Computed values

Y2H2TeSe (P-3m1); DFT (r2SCAN); cell volume per atom 18.2 Å^3/atom
NaMn5S8 (sodium manganese sulfide) (P1); DFT (r2SCAN); C44 28.7 GPa; C55 26.1 GPa; C66 12.1 GPa; C14 2.8 GPa; C15 -8.7 GPa; C16 7.9 GPa
Péligot's salt (potassium trioxochlorochromate); DFT (r2SCAN); C11 21.7 GPa; C12 12.3 GPa; C13 6.6 GPa; C22 38.1 GPa; C23 9.6 GPa; C33 38.7 GPa
Ti4Rh5In intermetallic (P4/mmm); DFT (r2SCAN); C_abs/V of a small sphere in water (400–700 nm) 10 μm²/μm³; C_abs/V of a small sphere in water (700–1350 nm) 5.7 μm²/μm³